Simulation summary

When Al4InN2As3 (R3m) is calculated with PBEsol, the mean atomic volume is 18.5 Å3/atom.
We ran vdW-DF-C09 on MoMnFeGa (F-43m) and found that its mean atomic volume is 12.3 Å3/atom.